Calculated properties

* NaLiAl3SbTe4 (P1): DFT-HSE06 (remark: with a line 89% as strong at 281 cm⁻¹) strongest infrared line in HSE06 309 cm⁻¹
* CaMgSiO4 olivine: DFT-HSE06 strongest infrared line in HSE06 880 cm⁻¹, strength of the strongest infrared line in HSE06 705 km/mol per formula unit, strength per volume of all the infrared lines in HSE06 49.59 km/mol per Å³, share of the strongest infrared line in the strength of all, in HSE06 17 %, highest vibration at Γ, without the longitudinal shift, in HSE06 971 cm⁻¹
* Be15In2Ge15N32 (P1): DFT-HSE06 strongest infrared line in HSE06 683 cm⁻¹, strength of the strongest infrared line in HSE06 2839 km/mol per formula unit, strength per volume of all the infrared lines in HSE06 104.81 km/mol per Å³, share of the strongest infrared line in the strength of all, in HSE06 4 %, highest vibration at Γ, without the longitudinal shift, in HSE06 898 cm⁻¹